Computed values

| Compound | Case | Method | Remark | Mean length of the stretching bonds [Å] | Cartesian force constant between the bond's two atoms (along the bond) [eV/Å²] |
|---|---|---|---|---|---|
| α-cristobalite SiO₂(101) surface with 4.9 single silanol groups per nm² | band of the antisymmetric N-C stretch of CH3 bonded to N (2 modes per cell) at the reacting site after the step Al-O-H* + Hf(NMe2)4 → Al-O-Hf(NMe2)3* + HNMe2 (earlier: AlMe3 monomer binds at O-H and loses Me as CH4, then H2O replaces the grafted group's Me with OH, releasing CH4 (twice)), lateral cell size 1.6 nm² | r2SCAN+rVV10 | the product may have lower forms | 1.450 | 20.5 |